Simulation summary

| formula | symmetry | system | theory | remark | result |
|---|---|---|---|---|---|
| Hf2C | P-3m1, no. 164 | - | HSE06 | - | volume per atom 16.6 Å³ per atom |
| LaSeO3Cl | P2_1/m, no. 11 | - | BEEF-vdW | - | theoretical lowest direct bandgap 4.240 eV |
| CuNb4Sc | P4/mmm, no. 123 | - | PBEsol | - | volume per atom 17.2 Å³ per atom |
| Ca3W2As6 | I4/mmm | - | PBEsol | - | volume per atom 24.0 Å³ per atom |
| chalcopyrite ZnGeAs2 | - | +3.6% biaxial strain parallel to (001) | LDA | - | lowest optical-branch frequency at the BZ center (negative for an imaginary mode) 66.75 cm-1 |
| Al3In4P6Sb | Cm, no. 8 | - | evGW@r²SCAN | - | theoretical lowest direct bandgap 2.066 eV |
| CsK2Bi | Fm-3m | - | PBEsol | without LO-TO splitting | highest optical phonon frequency at Γ 105 cm-1 |
| Ga2Cu2TeS3 | C2, no. 5 | - | PET-MAD-S 1.6 (machine-learned potential) | - | B_0 70 GPa |
| RbAlAsH | P3m1 | - | r2SCAN | - | volume per atom 23.0 Å³ per atom |
| InB3As2SbP | Pm | - | HSE06 | - | heat of formation 0.26 eV/atom |
| PbK2Br4 | C2/m, no. 12 | - | r2SCAN | - | volume per atom 36.2 Å³ per atom |
| PdNO2F6 | Cmmm, no. 65 | external pressure of 1.5 GPa | PBEsol | - | density of states within about 0.2 eV of the Fermi energy 0.637 states/eV per atom; spin polarization around the Fermi energy -53.58 %; maximum local spin moment 0.331 μB |